{"compound": "Cs2HfS3", "space_group": "Cmcm", "system": "at 300 K", "method": "r²SCAN+rVV10", "phonon thermal conductivity along the a axis [W m-1 K-1]": 0.46, "κ_L along b [W m-1 K-1]": 0.55, "κ_L along c [W m-1 K-1]": 1.3}